DFT results

Task: estimate the GGA-PBEsol result for Al/F co-doped CaTiO3 perovskite (1 Al replacing Ti and 1 F replacing O per 8 f.u.) (lowest in energy of the arrangements tried, cell shape and volume relaxed, space group P1) (remark: not checked against measurements).
Answer: lowest optical phonon frequency at q = 0 (40-atom cell, no non-analytic correction) 80 cm⁻¹ and highest long-wavelength optical phonon frequency (40-atom cell, no longitudinal-transverse splitting) 805 cm⁻¹

Task: estimate the GGA-PBEsol result for rutile-phase TiO2 containing 1 La in place of Ti and 1 F in place of O per 8 formula units (lowest in energy of the arrangements tried, cell shape and volume relaxed, space group P1) (remark: not checked against measurements; the rutile cell is partly reconstructed).
Answer: lowest optical phonon frequency at q = 0 (24-atom cell, no non-analytic correction) 79 cm⁻¹ and highest long-wavelength optical phonon frequency (24-atom cell, no longitudinal-transverse splitting) 816 cm⁻¹

Q: What does GGA-PBEsol give for perovskite CaTiO3 with 1 Nb for Ti and 1 N for O in 8 formula units (lowest arrangement found, stress-free, space group P1) (remark: not checked against measurements)?
A: The lowest optical phonon frequency at q = 0 (40-atom cell, no non-analytic correction) is 73 cm⁻¹ and the highest long-wavelength optical phonon frequency (40-atom cell, no longitudinal-transverse splitting) is 901 cm⁻¹.

Q: What does GGA-PBEsol give for perovskite (SrTiO3)_8 containing 4 substitutional Ba at Sr positions (one quasi-random cell, (001) film at +1% biaxial strain, space group Ama2) (remark: not checked against measurements; for one orientation of the dopants)?
A: The lowest optical phonon frequency at q = 0 (40-atom cell, no non-analytic correction) is 82 cm⁻¹ and the highest long-wavelength optical phonon frequency (40-atom cell, no longitudinal-transverse splitting) is 794 cm⁻¹.

Task: estimate the GGA-PBEsol result for anatase TiO2 ((100) film at +3% biaxial strain, space group Imma) (remark: not checked against measurements).
Answer: lowest optical phonon frequency at q = 0 (24-atom cell, no non-analytic correction) 50 cm⁻¹ and highest long-wavelength optical phonon frequency (24-atom cell, no longitudinal-transverse splitting) 787 cm⁻¹

Task: estimate the GGA-PBEsol result for rutile-phase TiO2 containing 2 In in place of Ti and 2 Cl in place of O per 8 formula units (lowest arrangement found, stress-free, space group Imma) (remark: not checked against measurements).
Answer: lowest optical phonon frequency at q = 0 (24-atom cell, no non-analytic correction) 43 cm⁻¹ and highest long-wavelength optical phonon frequency (24-atom cell, no longitudinal-transverse splitting) 756 cm⁻¹